Simulation summary

MS-PBEl predicts that the (010) surface plane of Ti3AuAl2 intermetallic [Cmmm] (5.9 Å thick) has an electronic DOS in a window of about ±0.2 eV centered on the Fermi energy of 1.283 states/eV per atom.

PBEsol gives S_Se in manganese nickel selenide MnNi3Se4 [P-43m] (on 1 of 16 sublattice sites) a substitution energy E_sub of -0.46 eV.